Crystal & Space group & Method & ΔH_f [eV atom⁻¹] \\
\hline
BO9Sm3W & P63 & r²SCAN & -3.31 \\